Simulation summary

Q: What does r²SCAN give for ScInC3N6 (R3c)?
A: The enthalpy of formation is -0.48 eV per atom.

Q: What does PET-OMat-S (machine-learned potential) give for rhombohedral BiInN$_2$ (R$\bar{3}$m)?
A: The enthalpy of formation is 0.52 eV per atom.

Q: What does PBEsol give for Ni2In-type Mn$_2$Sn?
A: The enthalpy of formation is 0.18 eV per atom.

Task: estimate the LDA result for tetragonal CuO$_2$Zn (P$\bar{4}$m2).
Answer: enthalpy of formation -1.08 eV per atom

Q: What does PBE give for monoclinic Ge$_3$Ni$_3$RuSi (Pm)?
A: The enthalpy of formation is -0.36 eV per atom.

Q: What does PBEsol give for rhombohedral CdPbSe$_2$ (R$\bar{3}$m)?
A: The enthalpy of formation is -0.50 eV per atom.

Q: What does rev-vdW-DF2 give for cubic plumbous oxide (PbO) (Fm$\bar{3}$m)?
A: The enthalpy of formation is -1.10 eV per atom.
In experiments on PbO (litharge, P4/nmm), the formation enthalpy is -217.3 kJ/mol (298 K).

Task: estimate the LAK result for IrPtNi6Si8 (Pm) (remark: doubtful: it includes the strain energy of another functional's geometry).
Answer: enthalpy of formation -0.40 eV per atom